Calculated properties

| crystal | space group | method | remark | formation enthalpy [eV per atom] |
|---|---|---|---|---|
| sodium lanthanum ruthenium oxide (NaLaRu<sub>2</sub>O<sub>6</sub>) | No. 123 | DFT-PBEsol | doubtful | -1.8 |